First-principles data

Within DFT-r2SCAN, cubic Pd$_{12}$VY$_{3}$ (space group Im$\bar{3}$m) is found to have an E$_{f}$ of -0.72 eV/atom. tetragonal Cs$_{3}$F$_{8}$Re (space group I4/mmm) was studied in DFT-r2SCAN, where its density ρ equals 4.98 g cm⁻³, its decomposition energy (negative if stable) equals 94 meV atom⁻¹ and its atomization energy per atom equals 4.09 eV/atom. Mn₇C (space group #12) was studied in DFT-r2SCAN, where its density ρ equals 6.37 g cm⁻³, its decomposition energy (negative if stable) equals 35 meV atom⁻¹, its atomization energy per atom equals 3.79 eV/atom and its density of states at the Fermi energy equals 0.70 per eV per atom. Within DFT-r2SCAN, monoclinic Ag$_{2}$LiO$_{4}$V (space group P2$_{1}$/c) is found to have a density ρ of 5.34 g cm⁻³, a decomposition energy (negative if stable) of 18 meV atom⁻¹ and an atomization energy per atom of 4.59 eV/atom. Within DFT-r2SCAN, monoclinic MnO$_{4}$Tc (space group P2/c) is found to have a cell volume per atom of 9.9 Å3/atom. Within r2SCAN+rVV10, trigonal ordered In$_{0.5}$Ga$_{1.5}$S$_{3}$ (space group P$\bar{3}$1m) is found to have a calculated minimum vertical gap between the valence and conduction bands of 1.65 eV. TiTcO4 (space group P-421m) was studied in DFT-r2SCAN (remark: not an altermagnet), where its spin polarisation of the current along its most favourable direction equals 0.00 %, its maximal altermagnetic spin-splitting energy equals 0.00 eV and its avg. altermagnetic splitting ΔE$_{avg}$ equals 0.000 eV. monoclinic B$_{5}$C$_{2}$ (space group P2$_{1}$/c) was studied in AFQMC on cohesion (against r2SCAN), where its AFQMC correction to the cohesive energy equals -0.16 eV/atom. Within r2SCAN+rVV10, monoclinic Au$_{2}$SbV (space group C2/m) is found to have a density ρ of 11.64 g cm⁻³, a decomposition energy (negative if stable) of 323 meV atom⁻¹, an atomization energy per atom of 3.66 eV/atom and a density of states at the Fermi energy of 0.29 per eV per atom. ZnAl2TaS6 (space group P3m1) was studied in r2SCAN+rVV10 (remark: the magnetic order is undecided), where its site magnetic moment (max.) equals 0.24 μB, its saturation magnetic polarisation J$_{s}$ equals 0.03 T, its abs(P(E$_{F}$)) equals 56 % and its energy advantage of parallel spin alignment over the best alternative arrangement equals 0.0 meV per magnetic atom. Within DFT-r2SCAN, orthorhombic Ba$_{2}$F$_{7}$In (space group Pnma) is found to have a calculated minimum vertical gap between the valence and conduction bands of 5.78 eV. orthorhombic Bi$_{3}$Pd$_{3}$Y (space group Cmcm) was studied in r2SCAN+rVV10, where its cell volume per atom equals 22.2 Å3/atom. Within PBEsol+DMFT at 600 K with J = 0.4 eV, paramagnetic, tetragonal Cr$_{2}$IrO$_{6}$ (space group P4$_{2}$/mnm) (j: 0.4, double counting: following, bands: pbesol, kelvin: 600) is found to have a paramagnetic DMFT band gap of 0.0 eV, a max. long-lived local moment m$_{z}$ (DMFT, PM phase) of 2.05 μB and a maximum instantaneous local moment along a single axis (DMFT) of 2.47 μB. Within r2SCAN+rVV10, triclinic Cd$_{3}$F$_{3}$H$_{4}$O$_{5}$Tl (space group P1) is found to have an E$_{f}$ of -1.51 eV/atom. Within r2SCAN+U, the (112) surface of Ni2CrO5 (space group I41/amd) is found to have a surface energy σ of 0.86 J/m². tetragonal Co$_{3}$Ge$_{3}$Zr (space group I4/mmm) was studied in DFT-r2SCAN, where its density ρ equals 8.31 g cm⁻³, its decomposition energy (negative if stable) equals 114 meV atom⁻¹, its atomization energy per atom equals 4.75 eV/atom and its density of states at the Fermi energy equals 0.38 per eV per atom. Within DFT-r2SCAN, monoclinic MnN$_{2}$Sr (space group P2$_{1}$) is found to have a shear modulus G of 48 GPa and a Young's modulus of elasticity of 126 GPa. Within DFT-r2SCAN, tetragonal AgCsPt (space group P4$_{2}$/mmc) (remark: the magnetic order is undecided) is found to have a total magnetic moment per atom of 0.11 μB per atom. Within DFT-r2SCAN, tetragonal Ba$_{2}$MoN$_{2}$ (space group P4/nmm) is found to have a site magnetic moment (max.) of 0.38 μB, a saturation magnetic polarisation J$_{s}$ of 0.00 T, an abs(P(E$_{F}$)) of 0.00 % and an energy advantage of parallel spin alignment over the best alternative arrangement of -5 meV per magnetic atom. Within r2SCAN+rVV10, monoclinic MoO$_{6}$SbSc (space group Pc) is found to have a calculated minimum vertical gap between the valence and conduction bands of 0.49 eV. orthorhombic Ag$_{3}$O$_{4}$PdY (space group Cmce) was studied in DFT-HSE06, where its calculated band-gap energy equals 1.41 eV. rhombohedral Mn$_{3}$Sb$_{8}$Zr (space group R$\bar{3}$) was studied in DFT-r2SCAN, where its density ρ equals 6.59 g cm⁻³, its decomposition energy (negative if stable) equals 188 meV atom⁻¹, its atomization energy per atom equals 3.07 eV/atom and its density of states at the Fermi energy equals 0.30 per eV per atom. Within r2SCAN+rVV10, hexagonal AuF$_{3}$ (space group P6$_{1}$22) (spin-paired calculation) is found to have a cell volume per atom of 14.8 Å3/atom. Within r2SCAN+rVV10, Y3CuAs2O2 (space group P21/m) is found to have a total magnetic moment per atom of 0.00 μB per atom. tetragonal C$_{2}$CuNi$_{2}$ (space group P4/mbm) was studied in DFT-r2SCAN, where its E$_{f}$ equals 0.52 eV/atom. Within DFT-r2SCAN, rhombohedral B$_{4}$Mg$_{5}$ (space group R$\bar{3}$m) is found to have a cell volume per atom of 13.6 Å3/atom. Within r2SCAN+rVV10, monoclinic Mg$_{3}$N$_{2}$Se$_{2}$V (space group P2$_{1}$/c) (remark: the magnetic order is undecided) is found to have a site magnetic moment (max.) of 0.79 μB, a saturation magnetic polarisation J$_{s}$ of 0.10 T and an energy advantage of parallel spin alignment over the best alternative arrangement of 0.0 meV per magnetic atom. trigonal Be$_{3}$Mo$_{2}$N$_{6}$W (space group P3m1) was studied in DFT-r2SCAN, where its bulk modulus equals 296 GPa. Within r2SCAN+U, triclinic AlCo$_{2}$LaO$_{5}$ (space group P1) is found to have a density ρ of 6.02 g cm⁻³ and a decomposition energy (negative if stable) of 76 meV atom⁻¹. Within BEEF-vdW, hexagonal B$_{2}$Mg$_{5}$ (space group P$\bar{6}$m2) (compare: mixture) is found to have a formation energy calculated with the BEEF-vdW functional of -0.027 eV/atom, a BEEF-vdW ensemble spread in E$_{form}$ of 0.049 eV/atom, an ensemble spread of the energy of decomposition into competing phases of 6 meV atom⁻¹ and a fraction of the ensemble in which it is lower in energy than the mixture of competing phases of 0.00 %. monoclinic O$_{5}$Ti$_{3}$ (space group C2/c) was studied in r2SCAN+U, where its maximal altermagnetic spin-splitting energy equals 0.34 eV, its avg. altermagnetic splitting ΔE$_{avg}$ equals 0.089 eV and its stabilization energy of the best altermagnetic state over the best non-altermagnetic state equals 1.8 meV per magnetic atom. Within PBEsol+DMFT at 600 K with a fixed double counting, paramagnetic, V5Rh3 (space group P-4m2) (double counting: fixed, bands: pbesol, kelvin: 600) is found to have a paramagnetic DMFT band gap of 0.0 eV, a DMFT mass enhancement of 1.30, a Sommerfeld coefficient γ per formula unit from DMFT of 38.2 mJ/(mol K²), a max. long-lived local moment m$_{z}$ (DMFT, PM phase) of 0.29 μB and a maximum instantaneous local moment along a single axis (DMFT) of 1.89 μB.